* reaction Ru(chd)(CO)3* → Ru(CO)3* + chd* on Ru(0001), chd: 1,3-cyclohexadiene: rev-vdW-DF2 (remark: this method missed its lab check; only an estimate, as no saddle converged) barrier height from the adsorbed reactant to the transition state 1.55 eV, saddle-point energy with respect to the gaseous reactant -2.19 eV
* amorphous SiO2 with 4.1 OH per nm², tetrakis(dimethylamido)hafnium adsorbed on a full inhibitor layer of butyl(dimethylamino)dimethylsilane (bound by SiMe2(nBu)(NMe2) + H* → SiC6H15* + C2H7N; 2.1 per nm²), less one molecule per cell,, 1.45 nm² cell: rev-vdW-DF2//r2SCAN+rVV10 (remark: not checked against measurements; one patch of a glass that a learned potential made; the slab has a lower form) adsorption energy for molecular (undissociated) adsorption, negative if favorable -1.02 eV